DFT results

We ran r²SCAN+SOC on C9H14N4O4 in P21 and found that its valence-band spin splitting is 4 meV and its conduction band spin-splitting energy is 0.00 meV. We ran r²SCAN+rVV10 on Rb2Se3 in Cmc21 and found that its single-crystal elastic constant C11 is 33.5 GPa, its single-crystal elastic constant C12 is 14.6 GPa, its single-crystal elastic constant C13 is 9.7 GPa, its single-crystal elastic constant C22 is 28.3 GPa, its single-crystal elastic constant C23 is 11.0 GPa and its single-crystal elastic constant C33 is 26.9 GPa. We ran r2SCAN on Ti12AuGa3 in Pmmm and found that its heat of formation is -0.36 eV per atom. We ran r2SCAN on Y2FeRu3 in R-3m and found that its lightness in the CIE L*a*b* color space is 84, its CIELAB red-green coordinate a* is 0.00, its CIELAB b* is 4 and its chroma C* is 4.